First-principles data

Task: estimate the PBEsol result for Ir7NiTa4 (space group C2/m, No. 12) (-2% (001) biaxial strain) (remark: without LO-TO splitting).
Answer: highest zone-center phonon frequency 224 cm-1